Simulation summary

A surface Zr atom (bonded to 5 F and 3 O; 1.8 Å below the surface's top heavy atom; one of 3 alike) of fluorinated monoclinic ZrO2(-111) surface (18.0 F/nm²) was studied in r2SCAN ΔSCF on r2SCAN+rVV10 geometries (remark: its lab check passed, but had no case like this; the surface is metastable, as it has a lower form; its calibration, in a metal, may not carry over; less sure for a transition metal in a compound), where its core-level Zr 3d5/2 binding energy (from the vacuum level, calibrated to one measured line) equals 189.86 eV.